## InGaAs2, recoiling In atom, CuAu-ordered zinc blende structure, bonded to 4 As, 144-atom cell at 0 K, kicked along [-0.48 -0.73 1], 14° from pointing at a bonded neighbour, on a line that passes 0.6 Å from the As atom 2.5 Å ahead, one trajectory after a recoil of 10.9 eV
RPBE on r2SCAN geometries results
remark: not checked against measurements
highest potential energy of any trajectory frame, referenced to the ideal crystal: 7.96 eV

## Sb2 Te3, struck Te lattice atom, tetradymite, 3 × Sb coordination, 140-atom box at 0 K, r2SCAN+rVV10 equilibrium lattice, recoil about 3° off [0001] and 53° off a bond, impact parameter 2.3 Å to the Te atom 3.8 Å downstream, one 11.9 eV trajectory
DFT (r2SCAN) results
remark: not checked against measurements
highest potential energy of any trajectory frame, referenced to the ideal crystal: 9.07 eV

## Mo1 S2, struck Mo lattice atom, 2H, bonded to 6 S, 150-atom periodic cell, 0 K, lattice optimised with r2SCAN+rVV10, four-index PKA direction [-1 0.5 0.5 0.29], 24° from the closest bond, path 1.0 Å from the S atom lying 2.2 Å ahead, ER = 20.6 eV (single run)
DFT (r2SCAN) results
remark: not checked against measurements
highest potential energy of any trajectory frame, referenced to the ideal crystal: 16.13 eV

## Al1 F3, struck Al lattice atom, α-AlF3 structure, bonded to 6 F, 176-atom supercell at 0 K, recoil about 3° from [10-10] and 40° from the nearest bond direction, passing 1.1 Å from the F atom 1.4 Å ahead, single trajectory at a 81 eV recoil
r2SCAN molecular dynamics results
potential energy relative to the perfect crystal at 3.28 fs: 8.39 eV
potential energy relative to the perfect crystal at 4.72 fs: 13.51 eV
potential energy relative to the perfect crystal at 7.28 fs: 11.84 eV
potential energy relative to the perfect crystal at 11.01 fs: 13.80 eV
potential energy relative to the perfect crystal at 15.95 fs: 20.45 eV
potential energy relative to the perfect crystal at 23.67 fs: 24.59 eV

## GaSb (F-43m), recoiling Ga atom, bonded to 4 Sb, 144-atom cell at 0 K, kicked about 3° off [110], 38° from pointing at a bonded neighbour, on a line that passes 0.2 Å from the Ga atom 4.3 Å ahead, one trajectory after a recoil of 8.29 eV
PBEsol on r2SCAN geometries results
remark: not checked against measurements
highest potential energy of any trajectory frame, referenced to the ideal crystal: 6.11 eV